Simulation summary

At the HSE06 level, Fe on Si's site in 4H-SiC (P63mc) (4H polytype, charge +1, spin 3/2, on the hexagonal site of Si, about C3v symmetry, nucleus: Si with 4 C at 1.87 to 1.89 Å, 3.13 Å from the atom with the most spin, mean of 3 alike) (remark: the ground state is unsure; the isotropic part lacks core polarization) shows a weakest principal silicon-29 hyperfine coupling of -10.3 MHz, a ²⁹Si principal hyperfine coupling constant (intermediate in magnitude) of -10.8 MHz and a ²⁹Si principal hyperfine coupling constant of largest magnitude of -14.3 MHz.